First-principles data

formula, case, functional, remark, result
one O atom on freestanding h-BN monolayer with a 4-atom nanopore (one N and its 3 nearest neighbours missing), landing-site geometry, r2SCAN+rVV10, bonds of the sheet break open, distance along the surface normal from the sheet mid-plane 0.45 angstrom; QTAIM charge of O -0.37 e; local moment of O in the PAW sphere 0.00 μ_B; shortest distance between the guest O and the N atoms of the sheet 1.44 angstrom; largest shift in position of a sheet atom 0.33 angstrom; net magnetic moment 0.00 μ_B
"single Br atom on free-standing 1H-WS2 (monolayer), two S vacancies, one per face, at the shortest possible distance", landing-site geometry, r2SCAN+rVV10, -, distance along the surface normal from the sheet mid-plane 1.96 angstrom; QTAIM charge of Br -0.39 e; local moment of Br in the PAW sphere 0.00 μ_B; shortest distance between the guest Br and the W atoms of the sheet 2.58 angstrom; largest shift in position of a sheet atom 0.23 angstrom; net magnetic moment 1 μ_B
"one Pb atom on free-standing monolayer 1H-MoS2 with a 21.8° tilt boundary of pentagons and heptagons, with Mo-Mo bonds", where it lands, r2SCAN+rVV10, this method missed its lab check, "atom–sheet distance, measured from the sheet's mid-plane 2.79 angstrom"
"one Nb atom on suspended single-layer 1T-HfS2 with a closest-spaced pair of V_S, one per face", at its landing site, r2SCAN+rVV10, this method missed its lab check, "atom–sheet distance, measured from the sheet's mid-plane 1.82 angstrom"
one Cs atom on free-standing graphene with a divacancy rebuilt as three pentagons and three heptagons, where it lands, r2SCAN+rVV10, this method missed its lab check, "atom–sheet distance, measured from the sheet's mid-plane 2.82 angstrom"
single V atom on free-standing ML 1T-TiS2 with a top-bottom S vacancy pair at the shortest possible separation, at its landing site, r2SCAN+rVV10, this method missed its lab check, "atom–sheet distance, measured from the sheet's mid-plane 2.03 angstrom"
one Br atom on free-standing graphene with a four-atom hole (one C and its three neighbours), at the transition state for passing through, r2SCAN+rVV10, bonds of the sheet break open, distance along the surface normal from the sheet mid-plane 0.00 angstrom; QTAIM charge of Br 0.39 e; local moment of Br in the PAW sphere 0.00 μ_B; shortest distance between the guest Br and the C atoms of the sheet 1.84 angstrom; largest shift in position of a sheet atom 0.52 angstrom; membrane deformation energy 2.06 eV